Calculated properties

## BaKBO3 [C2/m]
HSE06 results
calculated E_g: 5.26 eV

## GaZn3AgS5 [C2221]
HSE06 results
calculated E_g: 2.78 eV